DFT results

Si-terminated fluorite-type CoSi2(111) with one H adatom per surface cell, termination with the outermost layer 0.77 Å above the (Co) layer beneath it, 147 Å² surface supercell; r2SCAN; mean Co-H bond length between added atoms and substrate: 1.60 Å; mean Si-H bond length between added atoms and substrate: 1.71 Å